DFT results

| formula | space group | theory | result |
|---|---|---|---|
| CoF2 (cobalt fluoride) | #205 | r2SCAN+U shifted to the HSE06 gap | optical absorption edge at 10 μm⁻¹ (direct transitions only) 6.15 eV; linear absorption coefficient (direct transitions, 589 nm) 0.00 per μm; ideal solar cell efficiency η (thickness L = 0.5 μm, direct absorption) 0.0 % |
| AsBr6Fr2Na | #225 | r2SCAN+rVV10 shifted to the HSE06 gap | optical absorption edge at 10 μm⁻¹ (direct transitions only) 3.55 eV; linear absorption coefficient (direct transitions, 589 nm) 0.00 per μm; ideal solar cell efficiency η (thickness L = 0.5 μm, direct absorption) 1.4 % |
| cubic F3MgRb | - | r2SCAN shifted to the HSE06 gap | optical absorption edge at 10 μm⁻¹ (direct transitions only) 10.27 eV; linear absorption coefficient (direct transitions, 589 nm) 0.00 per μm; ideal solar cell efficiency η (thickness L = 0.5 μm, direct absorption) 0.0 % |
| FS2SbSr | #129 | r2SCAN+rVV10 shifted to the HSE06 gap | optical absorption edge at 10 μm⁻¹ (direct transitions only) 0.89 eV; ideal solar cell efficiency η (thickness L = 0.5 μm, direct absorption) 13.1 % |
| RbK2RhH6 (rubidium potassium rhodium hydride) | #225 | r2SCAN shifted to the HSE06 gap | optical absorption edge at 10 μm⁻¹ (direct transitions only) 5.66 eV; linear absorption coefficient (direct transitions, 589 nm) 0.00 per μm; ideal solar cell efficiency η (thickness L = 0.5 μm, direct absorption) 0.0 % |
| Ba2ZrTiO6 (barium zirconium titanium oxide) | #225 | r2SCAN shifted to the HSE06 gap | optical absorption edge at 10 μm⁻¹ (direct transitions only) 4.47 eV; linear absorption coefficient (direct transitions, 589 nm) 0.00 per μm; ideal solar cell efficiency η (thickness L = 0.5 μm, direct absorption) 0.0 % |
| Fr2AgIrF6 (francium silver iridium fluoride) | #225 | r2SCAN shifted to the HSE06 gap | optical absorption edge at 10 μm⁻¹ (direct transitions only) 5.60 eV; linear absorption coefficient (direct transitions, 589 nm) 0.00 per μm; ideal solar cell efficiency η (thickness L = 0.5 μm, direct absorption) 0.0 % |
| Cs2SeBr2F4 | I4/mmm | r2SCAN+rVV10 shifted to the HSE06 gap | optical absorption edge at 10 μm⁻¹ (direct transitions only) 2.27 eV; linear absorption coefficient (direct transitions, 589 nm) 0.00 per μm; ideal solar cell efficiency η (thickness L = 0.5 μm, direct absorption) 17.1 % |
| Cs2NaCuF6 | Fm-3m | r2SCAN shifted to the HSE06 gap | optical absorption edge at 10 μm⁻¹ (direct transitions only) 4.64 eV; linear absorption coefficient (direct transitions, 589 nm) 0.00 per μm; ideal solar cell efficiency η (thickness L = 0.5 μm, direct absorption) 0.0 % |
| Rb2CaCdCl6 (rubidium calcium cadmium chloride) | #225 | r2SCAN+rVV10 shifted to the HSE06 gap | optical absorption edge at 10 μm⁻¹ (direct transitions only) 6.50 eV; linear absorption coefficient (direct transitions, 589 nm) 0.00 per μm; ideal solar cell efficiency η (thickness L = 0.5 μm, direct absorption) 0.0 % |
| elpasolite Cl6Cs2LuNa | #225 | r2SCAN+rVV10 shifted to the HSE06 gap | optical absorption edge at 10 μm⁻¹ (direct transitions only) 7.16 eV; linear absorption coefficient (direct transitions, 589 nm) 0.00 per μm; ideal solar cell efficiency η (thickness L = 0.5 μm, direct absorption) 0.0 % |
| Ba2NdPaO6 (barium neodymium protactinium oxide) | #225 | r2SCAN shifted to the HSE06 gap | optical absorption edge at 10 μm⁻¹ (direct transitions only) 6.44 eV; linear absorption coefficient (direct transitions, 589 nm) 0.00 per μm; ideal solar cell efficiency η (thickness L = 0.5 μm, direct absorption) 0.0 % |
| AcFeIO6 | #149 | r2SCAN shifted to the HSE06 gap | optical absorption edge at 10 μm⁻¹ (direct transitions only) 1.47 eV; ideal solar cell efficiency η (thickness L = 0.5 μm, direct absorption) 20.1 % |
| BaF6Ge | #225 | r2SCAN shifted to the HSE06 gap | optical absorption edge at 10 μm⁻¹ (direct transitions only) 9.76 eV; linear absorption coefficient (direct transitions, 589 nm) 0.00 per μm; ideal solar cell efficiency η (thickness L = 0.5 μm, direct absorption) 0.0 % |
| As2HeO3 | #227 | r2SCAN+rVV10 shifted to the HSE06 gap | optical absorption edge at 10 μm⁻¹ (direct transitions only) 5.70 eV; linear absorption coefficient (direct transitions, 589 nm) 0.00 per μm; ideal solar cell efficiency η (thickness L = 0.5 μm, direct absorption) 0.0 % |
| Ba2InNbO6 (barium indium niobium oxide) | #225 | r2SCAN shifted to the HSE06 gap | optical absorption edge at 10 μm⁻¹ (direct transitions only) 5.54 eV; linear absorption coefficient (direct transitions, 589 nm) 0.00 per μm; ideal solar cell efficiency η (thickness L = 0.5 μm, direct absorption) 0.0 % |
| Cs2NaBiCl6 (cesium sodium bismuth chloride) | #225 | r2SCAN+rVV10 shifted to the HSE06 gap | optical absorption edge at 10 μm⁻¹ (direct transitions only) 4.97 eV; linear absorption coefficient (direct transitions, 589 nm) 0.00 per μm; ideal solar cell efficiency η (thickness L = 0.5 μm, direct absorption) 0.0 % |
| KCaCoH6 (potassium calcium cobalt hydride) | #216 | r2SCAN shifted to the HSE06 gap | optical absorption edge at 10 μm⁻¹ (direct transitions only) 5.97 eV; linear absorption coefficient (direct transitions, 589 nm) 0.00 per μm; ideal solar cell efficiency η (thickness L = 0.5 μm, direct absorption) 0.0 % |
| Ba2CaMoO6 (barium calcium molybdenum oxide) | #225 | r2SCAN shifted to the HSE06 gap | optical absorption edge at 10 μm⁻¹ (direct transitions only) 4.03 eV; linear absorption coefficient (direct transitions, 589 nm) 0.00 per μm; ideal solar cell efficiency η (thickness L = 0.5 μm, direct absorption) 0.3 % |
| AsO6ScSr2 | #225 | r2SCAN shifted to the HSE06 gap | optical absorption edge at 10 μm⁻¹ (direct transitions only) 6.60 eV; linear absorption coefficient (direct transitions, 589 nm) 0.00 per μm; ideal solar cell efficiency η (thickness L = 0.5 μm, direct absorption) 0.0 % |
| Cs2TlAlF6 (cesium thallium aluminum fluoride) | #225 | r2SCAN shifted to the HSE06 gap + SOC | optical absorption edge at 10 μm⁻¹ (direct transitions only) 6.47 eV; linear absorption coefficient (direct transitions, 589 nm) 0.00 per μm; ideal solar cell efficiency η (thickness L = 0.5 μm, direct absorption) 0.0 % |
| Ra2SmBiO6 (radium samarium bismuth oxide) | #225 | r2SCAN shifted to the HSE06 gap | optical absorption edge at 10 μm⁻¹ (direct transitions only) 4.43 eV; linear absorption coefficient (direct transitions, 589 nm) 0.00 per μm; ideal solar cell efficiency η (thickness L = 0.5 μm, direct absorption) 0.0 % |
| Ba3Sr5Mo8O24 | P222 | r2SCAN+U shifted to the HSE06 gap | optical absorption edge at 10 μm⁻¹ (direct transitions only) 1.64 eV; ideal solar cell efficiency η (thickness L = 0.5 μm, direct absorption) 19.5 % |
| sillenite Bi12O20Si | - | r2SCAN shifted to the HSE06 gap + SOC | optical absorption edge at 10 μm⁻¹ (direct transitions only) 4.02 eV; linear absorption coefficient (direct transitions, 589 nm) 0.00 per μm; ideal solar cell efficiency η (thickness L = 0.5 μm, direct absorption) 1.0 % |